Task: estimate the rev-vdW-DF2 result for the band of the C-C stretch of CH3 bonded to C (mixed with the antisymmetric N-C stretch of CH2 bonded to C and N; the highest in wavenumber of 3 such; one mode per cell) at the reacting site after the step O-H* + SiMe3(NEt2) → O-SiMe2(NEt2)* + CH4 on α-cristobalite SiO2(101) with 4.9 single silanols per nm² (1.6 nm² cell) (remark: not checked against measurements; the product may have lower forms).
Answer: per-cell infrared absorption intensity for light polarized normal to the surface 0.0 km/mol